Simulation summary

compound  symmetry  system  theory  remark  result
hexagonal La$_{2}$O$_{3}$  -  nitrogen-hydrogen pair ($\mathrm{N_{O}}$–$\mathrm{H_{i}}$), charge -1, spin 1/2, on the O site with 6 La at a mean 2.73 Å, about C3v symmetry, nucleus: O with 4 La at 2.30 to 2.42 Å and 1 H at 2.64 Å, 2.64 Å from the atom with the most spin, mean of 3 alike  r2SCAN on HSE06 geometries  this charge is never the stable one  C$_{Q}$(¹⁷O) 0.95 MHz; ∫(ρ↑ − ρ↓) dV over the atom's Voronoi cell 0.043 electrons
α-Al$_{2}$O$_{3}$  -  fluorine-hafnium pair (FO–HfAl), charge +1, spin 1/2, about C1 symmetry, nucleus: O with 3 Al at 1.81 to 1.96 Å and 1 Hf at 2.12 Å, 2.12 Å from the atom with the most spin  r2SCAN on HSE06 geometries  -  C$_{Q}$(¹⁷O) 2.24 MHz; ∫(ρ↑ − ρ↓) dV over the atom's Voronoi cell 0.074 electrons
m-HfO$_{2}$  -  titanium-nitrogen pair ($\mathrm{Ti_{Hf}}$–$\mathrm{N_{i}}$), charge 0, spin 1/2, about C1 symmetry, nucleus: O with 1 N at 1.32 Å, 1 Ti at 1.94 Å and 2 Hf at 2.54 to 2.81 Å, part of the defect, 1.32 Å from the atom with the most spin  r2SCAN on HSE06 geometries  this charge is never the stable one  C$_{Q}$(¹⁷O) -8.30 MHz; ∫(ρ↑ − ρ↓) dV over the atom's Voronoi cell 0.338 electrons
monoclinic ZrO$_{2}$  -  gallium-lanthanum pair (GaZr–LaZr), charge -1, spin 1/2, about C1 symmetry, nucleus: O with 1 Ga at 1.93 Å, 1 O at 2.12 Å, 1 Zr at 2.13 Å and 1 La at 2.48 Å, 2.12 Å from the atom with the most spin  DD-PBE0 on HSE06 geometries  this charge is never the stable one; the sign means little, as η is near 1  C$_{Q}$(¹⁷O) 6.75 MHz
wurtzite ZnO  P6$_{3}$mc, hexagonal  nickel substituting for zinc (NiZn), charge 0, spin 1, about Cs symmetry, nucleus: O with 4 Zn at 1.97 to 1.98 Å, 3.18 Å from the atom with the most spin  DD-PBE0 on HSE06 geometries  -  C$_{Q}$(¹⁷O) -0.11 MHz; ∫(ρ↑ − ρ↓) dV over the atom's Voronoi cell 0.002 electrons
rutile GeO$_{2}$  -  aluminum-silicon pair (AlGe–SiGe), charge 0, spin 1/2, about Cs symmetry, nucleus: O with 1 Si at 1.94 Å, 1 Al at 2.01 Å and 1 Ge at 2.02 Å, with the most spin  r2SCAN on HSE06 geometries  -  C$_{Q}$(¹⁷O) -5.06 MHz; ∫(ρ↑ − ρ↓) dV over the atom's Voronoi cell 0.532 electrons
HfSiO$_{4}$  I4$_{1}$/amd, tetragonal  germanium substituting for hafnium (GeHf), charge +1, spin 1/2, about C1 symmetry, nucleus: O with 1 Si at 1.57 Å and 1 Hf at 2.08 Å, 2.56 Å from the atom with the most spin  PBEsol on HSE06 geometries  the sign means little, as η is near 1  C$_{Q}$(¹⁷O) -2.35 MHz
4H-SiC  -  beryllium-oxygen pair ($\mathrm{Be_{Si}}$–$\mathrm{O_{i}}$), 4H polytype, charge -1, spin 1/2, on the quasi-cubic site of Si, about Cs symmetry, nucleus: O with 1 C at 1.36 Å, 1 Si at 1.67 Å and 1 Be at 1.78 Å, part of the defect, 1.36 Å from the atom with the most spin  r2SCAN on HSE06 geometries  -  C$_{Q}$(¹⁷O) 8.21 MHz; ∫(ρ↑ − ρ↓) dV over the atom's Voronoi cell 0.084 electrons
cubic Y2O3  Ia-3  Zn on Y's site, charge 0, spin 1/2, on the Y site with 6 O at a mean 2.28 Å, about C1 symmetry, nucleus: O with 4 Y at 2.26 to 2.37 Å, 2.79 Å from the atom with the most spin  r2SCAN on HSE06 geometries  a lower, rearranged state exists; the sign means little, as η is near 1  C$_{Q}$(¹⁷O) 1.39 MHz
ordered Hf$_{0.5}$Zr$_{0.5}$O$_{2}$  Pc, monoclinic  manganese substituting for hafnium (MnHf), polar orthorhombic phase, Hf and Zr in alternate (001) planes, charge 0, spin 3/2, about C1 symmetry, nucleus: O with 1 Mn at 1.90 Å, 1 Hf at 2.07 Å and 1 Zr at 2.21 Å, 1.9 Å from the atom with the most spin  r2SCAN on HSE06 geometries  -  C$_{Q}$(¹⁷O) -4.71 MHz; ∫(ρ↑ − ρ↓) dV over the atom's Voronoi cell 0.001 electrons
beta-Ga2O3  C2/m  Li on Ga's site next to Si on Ga's site, charge +1, spin 1, on the Ga site with 4 O at a mean 1.84 Å and the Ga site with 4 O at a mean 1.84 Å, about C1 symmetry, nucleus: O with 1 Li at 1.97 Å and 2 Ga at 2.00 to 2.03 Å, with the most spin  r2SCAN on HSE06 geometries  -  C$_{Q}$(¹⁷O) -13.7 MHz; ∫(ρ↑ − ρ↓) dV over the atom's Voronoi cell 0.874 electrons
Si$_{2}$N$_{2}$O  Cmc2$_{1}$, orthorhombic  manganese substituting for silicon (MnSi), charge -1, spin 2, about C1 symmetry, nucleus: O with 1 Si at 1.60 Å and 1 Mn at 1.81 Å, 1.81 Å from the atom with the most spin  r2SCAN on HSE06 geometries  -  C$_{Q}$(¹⁷O) -3.30 MHz; ∫(ρ↑ − ρ↓) dV over the atom's Voronoi cell 0.087 electrons
MgO  Fm$\bar{3}$m, cubic  gallium substituting for magnesium (GaMg), charge 0, spin 1/2, about Oh symmetry, nucleus: O with 6 Mg at 2.10 to 2.11 Å, 3.64 Å from the atom with the most spin, mean of 8 alike  r2SCAN on HSE06 geometries  this charge is never the stable one  C$_{Q}$(¹⁷O) 0.01 MHz; ∫(ρ↑ − ρ↓) dV over the atom's Voronoi cell 0.001 electrons
ZrSiO4  I41/amd  vacancy of O next to a vacancy of O, charge +1, spin 1/2, about C2v symmetry, nucleus: O with 1 Si at 1.65 Å and 2 Zr at 2.12 to 2.25 Å, 3.85 Å from the atom with the most spin, mean of 2 alike  hybrid DFT (HSE06)  the sign means little, as η is near 1  C$_{Q}$(¹⁷O) 3.29 MHz; η 0.97
α-quartz SiO2  P3221  Ge on Si's site next to interstitial Li, charge 0, spin 1/2, about C1 symmetry, nucleus: O with 1 Si at 1.61 Å, 1 Li at 1.87 Å and 1 Ge at 1.88 Å, 1.88 Å from the atom with the most spin  r2SCAN on HSE06 geometries  this charge is never the stable one  C$_{Q}$(¹⁷O) -5.49 MHz; ∫(ρ↑ − ρ↓) dV over the atom's Voronoi cell 0.011 electrons
ZnGaInO$_{4}$  P2/m, monoclinic  oxygen-site vacancy (VO), Ga and Zn ordered in rows, charge +1, spin 1/2, on the O site with 3 In and 1 Zn at a mean 2.12 Å, about Cs symmetry, nucleus: O with 1 Zn at 2.03 Å and 3 In at 2.13 to 2.19 Å, 3.94 Å from the atom with the most spin  r2SCAN on HSE06 geometries  this charge is never the stable one  C$_{Q}$(¹⁷O) 1.54 MHz; ∫(ρ↑ − ρ↓) dV over the atom's Voronoi cell 0.066 electrons